Computed values

Crystal, Space group, Method, Result
Si9O4N7, P21, DFT-r2SCAN, energy of formation -1.68 eV per atom
Mg2PdO4, Imma, DFT-r2SCAN, net moment 0.00 μB per atom